Calculated properties

AsKLi6Se2 in R-3m (compare: mixture) was studied in RPBE against the same mixture, where its energy in RPBE above the mixture of its competing phases equals 34 meV per atom.

Within r2SCAN, N2TaW in Pmmn is found to have a formation energy of -0.8 eV/atom.

Within HSE06, Br8PdPt in I-4 is found to have a calculated band gap of 1.4 eV.

sodium hexafluoroniobate in R-3 was studied in r2SCAN, where its shear modulus equals 6 GPa and its Young's modulus equals 11 GPa.